Computed values

At the BEEF-vdW level, AlS₂ in P-1, triclinic shows a formation energy per atom of -0.87 eV/atom.
At the rVV10 level, C₄N₅S₃ in P-1, triclinic (at 4 gigapascals) shows a DOS near E_F (about ±0.4 eV) of 0.153 states/eV per atom.
According to DFT-r2SCAN, ordered Ta₀.₅Nb₀.₅VO₃ in R3, rhombohedral (moments aligned ferromagnetically) has a DOS near E_F (about ±0.2 eV) of 0.231 states/eV per atom, a spin polarization around the Fermi energy of -96.02 % and a largest atomic spin magnetic moment of 2.269 Bohr magnetons.
At the vdW-DF2 level, COSe in R3m, rhombohedral (in the COS lattice) shows a VRH shear modulus G of 7.04 GPa, a modulus of elasticity (Hill average) of 18.45 GPa, a single-crystal elastic constant C11 of 21.26 GPa, a single-crystal elastic constant C12 of 10.43 GPa and a single-crystal elastic constant C13 of 5.87 GPa.